[ωB97M-V//r2SCAN+rVV10] amorphous HfO2 with no terminating surface groups, reaction BuSH → SBu* + H* (by S-H scission; BuSH = butanethiol), 1.19 nm² cell (remark: not checked against measurements; one patch of a glass that a learned potential made): ΔEr for forming the adsorbed products from the non-interacting reactants, with the surface annealed = -2.32 eV